DFT results

1. α-rubidium azide: HSE06 calculated smallest direct band-gap energy Eg,dir 5.60 eV
2. LaOScSe2 (C2/m, monoclinic): HSE06 calculated smallest direct band-gap energy Eg,dir 1.58 eV
3. BiCsSr (P4/nmm, tetragonal): HSE06 calculated smallest direct band-gap energy Eg,dir 1.46 eV
4. TlAg2AuS2 (C2/m): HSE06 calculated smallest direct band-gap energy Eg,dir 1.58 eV